We ran r2SCAN meta-GGA on In3Sr9O2 [P-3] and found that its density of states within about 0.4 eV of the Fermi energy is 0.778 states/eV per atom.
When the Ag_In defect in TiAl3-type InPd3 [I4/mmm] (1 in every 8 substituted) is calculated with r²SCAN+SOC, the density of states within about 0.4 eV of the Fermi energy is 0.583 states/eV per atom.